DFT results

transition-state theory on r2SCAN+rVV10 run on SiO2 with an amorphous structure, one Xe atom, at one supercell's bottleneck, ringed by 7 Si and 7 O atoms and centred 2.19 Å from the nearest atom of the empty host, with a closest Xe–O contact of 2.71 Å (remark: not checked against measurements; a learned potential made the glass; uncertain by an order of magnitude or more; a real film may be far more permeable) finished: log10 of that cell's dilute-gas permeability in mol/(m s Pa) at 25 °C = -59.7, log10 of that cell's dilute-gas permeability in mol/(m s Pa) at 200 °C = -43.0, log10 of that cell's dilute-gas permeability in mol/(m s Pa) at 400 °C = -34.6, log10 of that cell's dilute-gas permeability in mol/(m s Pa) at 900 °C = -26.0